First-principles data

| Formula | Symmetry | System | Method | Remark | Result |
|---|---|---|---|---|---|
| Pt4Se3S | Pm-3m | - | HSE06 | doubtful: it includes the strain energy of another functional's geometry | heat of formation -0.02 eV per atom |
| Cu5Sn(100) | Cmmm | 3.8 Å film | r2SCAN | - | average distance from each atom to its closest neighbor 2.463 angstrom; height difference between the highest and lowest nuclei in the film 2.914 angstrom; minimum interatomic distance 2.394 angstrom |